CdMgTe2 (space group P4/mmm) was studied in WC, where its lowest optical-branch frequency at the BZ center (negative for an imaginary mode) equals 28.52 1/cm.
Within PBEsol, SrLaCuGa (space group F-43m) is found to have a lowest optical-branch frequency at the BZ center (negative for an imaginary mode) of 69.41 1/cm, a λ of 0.641 and an electron mean free path λ (300 K) of 3.756 nm.
ZnGa4As4S (space group R3m) was studied in r2SCAN, where its lowest optical-branch frequency at the BZ center (negative for an imaginary mode) equals 44.99 1/cm.
ordered In0.2Al0.8N (space group R3m) was studied in PET-OMat-S (machine-learned potential), where its lowest optical-branch frequency at the BZ center (negative for an imaginary mode) equals 89.18 1/cm, its lattice thermal conductivity at 300 K, averaged over x, y and z equals 78.51 W/mK, its phonon thermal conductivity perpendicular to the c-axis at 300 K equals 105.3 W/mK, its c-axis lattice thermal conductivity at 300 K equals 24.83 W/mK and its Tr(κL)/3 at 300 K with zero isotopic mass variance equals 78.86 W/mK.